First-principles data

magnesium hafnate (MgHfO3) [R-3] by a fit to the RPA's screening (on r2SCAN's bands) => inverse screening radius 1.45 Å⁻¹
L10 platinum manganese by DFT (r2SCAN) => ΔEf -0.8 eV per atom
NbNiGe [Pnma] by hybrid DFT (HSE06) => theoretical energy gap 0.0 eV
Er5Pt2Bi [I4/mcm] by r2SCAN+rVV10 => B0 76 GPa